Calculated properties

## ZnO, Pd_Zn, charge +1, spin 3/2, about C3v symmetry, nucleus: Zn with 4 O at 1.95 to 2.02 Å, 3.24 Å from the atom with the most spin, mean of 3 alike
DD-PBE0 on HSE06 geometries results
⁶⁷Zn electric quadrupole coupling e²qQ/h: 12.8 MHz
Voronoi spin population of the atom: 0.003 electrons

## wurtzite AlN [P63mc], Be on Al's site next to Zn on Al's site, charge -1, spin 1/2, about Cs symmetry, nucleus: Zn with 4 N at 1.96 to 2.24 Å, part of the defect, 2.24 Å from the atom with the most spin
DD-PBE0 on HSE06 geometries results
⁶⁷Zn electric quadrupole coupling e²qQ/h: 50.6 MHz
Voronoi spin population of the atom: 0.050 electrons